Calculated properties

Zr₂MoGe₂ (space group P4/mbm) by PBEsol+DMFT → maximum PM-phase persistent d-shell moment 0.090 Bohr magnetons, largest equal-time local magnetic moment of any d shell 1.745 Bohr magnetons, quasiparticle mass renormalization 1.068
Co₃Cu (space group P6̄m2) by PBEsol+DMFT → maximum PM-phase persistent d-shell moment 0.910 Bohr magnetons, largest equal-time local magnetic moment of any d shell 1.608 Bohr magnetons
PVS₄ (space group C2/m), two-dimensional crystal, 2 layers by PBEsol+DMFT → maximum PM-phase persistent d-shell moment 1.522 Bohr magnetons, largest equal-time local magnetic moment of any d shell 2.212 Bohr magnetons
L12 titanium trialuminide (space group Pm3̄m), W_Ti, 25% W by PBEsol+DMFT → maximum PM-phase persistent d-shell moment 0.204 Bohr magnetons, largest equal-time local magnetic moment of any d shell 1.646 Bohr magnetons
WRh2Cu, (100) film, about 8 Å thick ({110} on the underlying tetragonal axes) by PBEsol+DMFT → maximum PM-phase persistent d-shell moment 0.082 Bohr magnetons, largest equal-time local magnetic moment of any d shell 1.243 Bohr magnetons, quasiparticle mass renormalization 1.061
TiN (titanium nitride), Ni_Ti, 1 in 16 by PBEsol+DMFT → maximum PM-phase persistent d-shell moment 1.766 Bohr magnetons, largest equal-time local magnetic moment of any d shell 1.853 Bohr magnetons
IrCo3Te8 (space group C2/m) by PBEsol+DMFT → maximum PM-phase persistent d-shell moment 0.075 Bohr magnetons, largest equal-time local magnetic moment of any d shell 1.327 Bohr magnetons, quasiparticle mass renormalization 1.121
RhCo₃Ni₂Al₆ (space group Fmmm) by PBEsol+DMFT → maximum PM-phase persistent d-shell moment 0.332 Bohr magnetons, largest equal-time local magnetic moment of any d shell 1.353 Bohr magnetons
Nb₂CrPt₉ (space group P4/mmm), neutral V_Nb, 24-atom cell by PBEsol+DMFT → maximum PM-phase persistent d-shell moment 4.090 Bohr magnetons, largest equal-time local magnetic moment of any d shell 4.217 Bohr magnetons
MnFe2Ni (space group P-6m2), (11-20) surface, 7.3 Å film by PBEsol+DMFT → maximum PM-phase persistent d-shell moment 2.986 Bohr magnetons, largest equal-time local magnetic moment of any d shell 3.324 Bohr magnetons
PdGeS (space group Pca21), Tl substituting for Ge, 1 in 8 by PBEsol+DMFT → maximum PM-phase persistent d-shell moment 0.031 Bohr magnetons, largest equal-time local magnetic moment of any d shell 0.867 Bohr magnetons
FeNi₆Ge (space group P4/mmm), Pt_Fe, 1 in 4 by PBEsol+DMFT → maximum PM-phase persistent d-shell moment 2.648 Bohr magnetons, largest equal-time local magnetic moment of any d shell 2.838 Bohr magnetons
FeB (iron monoboride) (space group Cmcm), (1 0 0)-oriented surface, 8.5 Å film by PBEsol+DMFT → maximum PM-phase persistent d-shell moment 1.667 Bohr magnetons, largest equal-time local magnetic moment of any d shell 2.238 Bohr magnetons
CrRu₂Zn (space group P4/mmm), Mg_Zn, 25% Mg by PBEsol+DMFT → maximum PM-phase persistent d-shell moment 0.508 Bohr magnetons, largest equal-time local magnetic moment of any d shell 2.037 Bohr magnetons
DyNiIn2 (space group Cmcm), (001) surface, 3.7 Å film by PBEsol+DMFT → maximum PM-phase persistent d-shell moment 0.081 Bohr magnetons, largest equal-time local magnetic moment of any d shell 1.005 Bohr magnetons, quasiparticle mass renormalization 1.095
SrCaPd₂O₆ (space group Amm2) by PBEsol+DMFT → maximum PM-phase persistent d-shell moment 0.043 Bohr magnetons, largest equal-time local magnetic moment of any d shell 1.117 Bohr magnetons
TaWS₄ (space group Pmmn), vanadium substitutional on tantalum, 1 in 4 by PBEsol+DMFT → maximum PM-phase persistent d-shell moment 0.374 Bohr magnetons, largest equal-time local magnetic moment of any d shell 1.823 Bohr magnetons
NiHfP2 (space group P4/nmm) by PBEsol+DMFT → maximum PM-phase persistent d-shell moment 0.046 Bohr magnetons, largest equal-time local magnetic moment of any d shell 0.953 Bohr magnetons
Mg₂RuSn (space group P6₃/mmc) by PBEsol+DMFT → maximum PM-phase persistent d-shell moment 0.107 Bohr magnetons, largest equal-time local magnetic moment of any d shell 1.351 Bohr magnetons, quasiparticle mass renormalization 1.111
VPd₃ (space group Pm3̄m) by PBEsol+DMFT → maximum PM-phase persistent d-shell moment 1.728 Bohr magnetons, largest equal-time local magnetic moment of any d shell 2.442 Bohr magnetons
MoNi₇ (space group Fm3̄m) by PBEsol+DMFT → maximum PM-phase persistent d-shell moment 0.436 Bohr magnetons, largest equal-time local magnetic moment of any d shell 1.801 Bohr magnetons
Ti₃GaN (space group R3̄m) by PBEsol+DMFT → maximum PM-phase persistent d-shell moment 0.227 Bohr magnetons, largest equal-time local magnetic moment of any d shell 1.603 Bohr magnetons, quasiparticle mass renormalization 1.284
Ta₂CrB₆ (space group P6/mmm), neutral V_Cr, 36-atom cell by PBEsol+DMFT → maximum PM-phase persistent d-shell moment 0.672 Bohr magnetons, largest equal-time local magnetic moment of any d shell 1.977 Bohr magnetons
MnAg₃S₄ (space group I4̄2m), (1 0 0)-oriented surface, 14.0 Å film by PBEsol+DMFT → maximum PM-phase persistent d-shell moment 2.842 Bohr magnetons, largest equal-time local magnetic moment of any d shell 3.193 Bohr magnetons
Ta₂AlC MAX phase (space group P6₃/mmc), Mn_Ta, 1 in 16 by PBEsol+DMFT → maximum PM-phase persistent d-shell moment 2.427 Bohr magnetons, largest equal-time local magnetic moment of any d shell 2.943 Bohr magnetons
Ti₂NbMoSe₈ (space group Cm) by PBEsol+DMFT → maximum PM-phase persistent d-shell moment 0.372 Bohr magnetons, largest equal-time local magnetic moment of any d shell 1.810 Bohr magnetons
Fe₅Sb₄ (space group I4/m) by PBEsol+DMFT → maximum PM-phase persistent d-shell moment 1.699 Bohr magnetons, largest equal-time local magnetic moment of any d shell 2.261 Bohr magnetons
Zr₃NbC₄ (space group Cmmm) by PBEsol+DMFT → maximum PM-phase persistent d-shell moment 0.037 Bohr magnetons, largest equal-time local magnetic moment of any d shell 1.639 Bohr magnetons
VSn₂PtSe₈ (space group P2/m) by PBEsol+DMFT → maximum PM-phase persistent d-shell moment 1.696 Bohr magnetons, largest equal-time local magnetic moment of any d shell 2.256 Bohr magnetons
MgC₂ (magnesium acetylide) (space group P4₂/mnm), Ru_Mg, 12.5% Ru by PBEsol+DMFT → maximum PM-phase persistent d-shell moment 0.036 Bohr magnetons, largest equal-time local magnetic moment of any d shell 1.315 Bohr magnetons
TiCo₄Cu (space group F4̄3m) by PBEsol+DMFT → maximum PM-phase persistent d-shell moment 0.525 Bohr magnetons, largest equal-time local magnetic moment of any d shell 1.625 Bohr magnetons
MnIr8 (space group I4/mmm), neutral N interstitial, 27-atom cell by PBEsol+DMFT → maximum PM-phase persistent d-shell moment 1.410 Bohr magnetons, largest equal-time local magnetic moment of any d shell 2.513 Bohr magnetons